First-principles data

At the HSE06 level, Rh2Co3PtAl2 (#47) shows a net spin moment of 0.9 μB/atom.
At the GGA-PBEsol level, CoGaB2O6 (#148) (spins alternating (10-10) planes) shows a net spin moment of 0.0 μB/atom.
According to HISS, L12 FePd3 (#221) (-1.6% uniaxial strain along [110]) (remark: doubtful: the cells may be in different spin or electronic states, so their differences needn't come from the stated change) has a net spin moment of 1.1 μB/atom. In experiments on unstrained FePd3 (Cu3Au type (L1_2), Pm-3m), the saturation moment per atom is 0.975 μB.
According to mBEEF, Ba2CoB2O6 (R-3m) (+3.6% biaxial strain in the (0001) plane) has a net spin moment of 0.3 μB/atom.
According to rev-vdW-DF2, HfZrVSe6 (P312) has a net spin moment of 0.1 μB/atom.
At the r²SCAN level, Mn2CoPt2Fe3 (#38) shows a net spin moment of 2.4 μB/atom.
At the GGA-PBEsol level, NaErO2 (I41/amd) shows a net spin moment of 0.8 μB/atom.
According to r²SCAN, FeRuO4 (I41md) (on the lattice of FeSbO4) (remark: doubtful) has a net spin moment of 0.0 μB/atom.
According to GAM, Sr2Fe3O3S2 (#55) has a net spin moment of 1.2 μB/atom.
According to BEEF-vdW, B2 CoFe (Pm-3m) (+4.5% biaxial strain in the (110) plane) has a net spin moment of 2.3 μB/atom. Experiment gives unstrained CoFe (Pm-3m) a saturation moment per atom of 2.42 μB (ordered alloy).
According to LAK, Na2MnTeO6 (#146) (spins ferromagnetic) has a net spin moment of 0.3 μB/atom.
At the PBEsol+SOC level, cubic Laves phase uranium dialuminide shows a net spin moment of 0.6 μB/atom.